compound	symmetry	case	functional	remark	result
ordered Ge₀.₅Sn₀.₅O₂	C2	-	GGA-PBEsol	-	density 3.806 g/cm³; mean distance to the nearest neighbour 1.835 Å; lattice constant a 9.129 Å; lattice constant b 5.309 Å; lattice constant c 9.195 Å; β of the conventional cell 91.39 °
(100)-oriented Co₂Si₂TiV surface	Pmn2₁	d_slab = 7.2 Å	LDA	doubtful: it includes the strain energy of another functional's geometry	surface energy 3.26 J/m2